r2SCAN predicts that tetragonal Cu8Pt in I4/mmm has a length of lattice vector a of 7.678 Å, a c-axis length of 3.652 Å, a mass density of 10.85 g/cm³, an average nearest-neighbor distance of 2.515 Å and a minimum atomic pair distance r_min of 2.497 Å.
PBEsol predicts that tetragonal CuAuZr in I4mm has a min. optical phonon freq. at Γ (imag. as negative) of 123.6 cm^-1.
PET-OMat-S (machine-learned potential) gives cubic AlCuNiIr in F-43m a shear modulus (VRH average) of 59.00 GPa, an isotropic Young's modulus in the Voigt–Reuss–Hill (VRH) scheme of 160.8 GPa, a C11 of 222.5 GPa, a C12 of 181.6 GPa, a C44 of 115.6 GPa and a Poisson's ratio (Hill) of 0.363.
r2SCAN+D3(BJ) gives BaPbI in R-3m a formation energy from the elements of -1.44 eV per atom.
AK13 gives trigonal Hf3Cd2MgN6 in P31m a computed bandgap of 2.46 eV.
r2SCAN gives the (001) surface of V2Se3 in P-1 (7.8 Å film) (remark: not the ground state) an ionization potential of 5.22 eV.
PBEsol+DMFT predicts that the neutral Se vacancy (site 1 of 4) in trigonal Mn3Se4Te2 in P3m1 (cell size N_atoms = 36) has a largest long-lived d-shell local moment in the paramagnetic state of 3.744 μB and a largest equal-time local magnetic moment of any d shell of 3.882 μB.
r2SCAN gives the (10-11) surface of Sr4Pt2Au in R-3m (8.8 Å film) a computed bandgap of 0.00 eV.
WC gives the neutral Cl vacancy (site 1 of 2) in monoclinic Rb4HCl2Br in P2/m (32-atom host supercell, chemical potentials taken from the elemental phases) (remark: doubtful: it includes the strain energy of another functional's geometry) an E_form of 5.09 eV.
LDA+SOC gives the (1 1 0) facet of tetragonal Y2TeSe in P4mm (5.8 Å slab) a surface energy of 0.47 J/m².
rev-vdW-DF2 gives an isolated sheet of monoclinic SnHf4S10 in C2/m (number of layers: 1) a directionally averaged hole effective mass (harmonic mean) of 0.357 mₑ.
PBEsol gives the (0 0 1) facet of tetragonal RuNb2 in I4/mmm (14.4 Å slab) a surface energy of 3.33 J/m².
r2SCAN predicts that a neutral Ta vacancy in La2TaN3O in Immm (35-atom cell) has a highest spin magnetic moment among all atomic sites of 0.703 μB.
HSE06 gives Cu substituting for Si in TaSi2 in P3212 (1 in 18) a ΔE_sub of 0.99 eV.
WC predicts that Y2CoAl in P4/mmm has a mean density of states in a window of roughly ±0.2 eV centred on E_F of 0.522 states/eV per atom, an average electron speed at the Fermi level of 3.828 10⁵ m/s, an electron spin polarization in an energy window around E_F of 10.52 % and a highest spin magnetic moment among all atomic sites of 0.960 μB.
MVS gives Sc substituting for Mo in A15 Mo3Sn in Pm-3n (1 in 24) a mean density of states in a window of roughly ±0.4 eV centred on E_F of 0.534 states/eV per atom.